Calculated properties

Crystal; Symmetry; Theory; Bulk modulus [GPa]
KLi₂TaSi₄O₁₂; C2, monoclinic; r2SCAN; 74
Ni3TeO6; Ia-3; r2SCAN+U; 165
Ta₂CdC; R3̄m, rhombohedral; PBEsol; 166
Ru₇Nb₃O₂₀; Pmmn, orthorhombic; r2SCAN; 239